Computed values

Crystal; Space group; Case; Method; Remark; Result
CaRh3SnGe; P-6m2; -; GGA-PBEsol; -; "stiffness matrix element C44 75.17 GPa; Poisson's ratio (Hill) 0.297; polycrystalline longitudinal elastic wave velocity v_l 5.226 km/s; transverse elastic wave velocity in the polycrystal 2.809 km/s; Debye temperature from elastic constants 355.4 K"
Zr2ReRh; P4/mmm; -; HSE; -; ΔH_f -0.76 eV per atom
Zr2Zn3Ge; Pmm2; -; WC; -; cell volume per atom 16.6 Å^3/atom
ZnN6; C2; -; HISS+SOC; without LO-TO splitting; highest optical phonon frequency at Γ 2371 cm^-1
In3AlP3Sb; Pmm2; under biaxial strain of +3% in the (100) plane; HSE; -; "largest In–ligand distance in the first coordination shell 2.830 Å; strain perpendicular to the (100) plane -1.718 %"
ScGa2AlN4; Amm2; +1.5% uniaxial strain along [100], other dimensions held; rSCAN; -; theoretical energy band gap 2.77 eV
InCl; Cmcm; under biaxial strain of +1.5% in the (001) plane; r²SCAN; without LO-TO splitting; highest optical phonon frequency at Γ 132 cm^-1
Sr3Al2As3P; C2; [100] axis strained uniaxially by +2.4%; HSE; -; "largest As–ligand distance in the first coordination shell 2.532 Å; mean ε_trans -0.533 %"